DFT results

1. Mn3Co2Te6 in R-3, no. 148: r2SCAN (remark: doubtful) volume 23.0 Å³/atom